DFT-r2SCAN gives Pt2Ge (platinum germanide) (Fm-3m) a formation energy per atom of -0.39 eV per atom.
DFT-r2SCAN gives CaMg2As2 (calcium magnesium arsenide) (P-3m1) a formation energy per atom of -1.14 eV per atom.
DFT-r2SCAN gives Hf2TiSe2S4 (R-3m) a formation energy per atom of -1.63 eV per atom.
DFT-r2SCAN gives RaSrNi2Si2 (radium strontium nickel silicide) (Pmc21) a formation energy per atom of -0.47 eV per atom.
DFT-r2SCAN gives Ba5Nb2O10 (barium niobium oxide) (P1) a formation energy per atom of -3.04 eV per atom.
DFT-r2SCAN predicts that the Hf-Cu-Cd compound Hf2CuCd (P4mm) has a formation energy per atom of -0.13 eV per atom.
DFT-r2SCAN gives Li2BaO2 (lithium barium oxide) (C2/m) a formation energy per atom of -2.15 eV per atom.
DFT-r2SCAN gives CdAl2Te4 (cadmium aluminum telluride) (I-42m) a formation energy per atom of -0.57 eV per atom.
r2SCAN+D4 gives GdIBrCl (P-1) a formation energy per atom of -2.12 eV per atom.
DFT-r2SCAN gives Ti5AlGe2 (titanium aluminum germanide) (Cmcm) a formation energy per atom of -0.61 eV per atom.
DFT-r2SCAN gives BaIr2Si2 (barium iridium silicide) (I4/mmm) a formation energy per atom of -0.90 eV per atom.
DFT-r2SCAN predicts that Ca3Al2P4 (calcium aluminum phosphide) (C2/c) has a formation energy per atom of -1.19 eV per atom.
r2SCAN+rVV10 predicts that Ca3PtN (Pm-3m) has a formation energy per atom of -0.87 eV per atom.
DFT-r2SCAN gives MgCo2O4 (Fd-3m) a formation energy per atom of -1.84 eV per atom.
DFT-r2SCAN predicts that Pb9Te10 (lead telluride) (R-3m) has a formation energy per atom of -0.42 eV per atom.
DFT-r2SCAN gives α-quartz-type gallium arsenate a formation energy per atom of -1.65 eV per atom. Experimentally, it has a formation enthalpy of -240.6 kcal/mol (298 K).